Computed values

Formula; Case; Theory; Remark; Thermodynamic transition level ε(+1/0) referenced to the valence band maximum of monoclinic ZrO2 [eV]; ε(+1/0) below the conduction band minimum of monoclinic ZrO2 [eV]; +1/0 trap level above the valence band edge of amorphous SiO2 [eV]; EC − Et (+1/0, a-SiO2) [eV]
H interstitial near the m-ZrO2(001)/a-SiO2 interface; 0.9 Å from interface 1 in a-SiO2, bonded to 1 O for q = +1 and to 1 Si for q = -1; hybrid DFT (HSE06); "one site in one model; one charge is only metastable; the H stays a proton, with its electrons on the stack's own atoms; its depth differs with its charge; this method missed its lab check"; 5.45; -0.24; 5.99; 1.49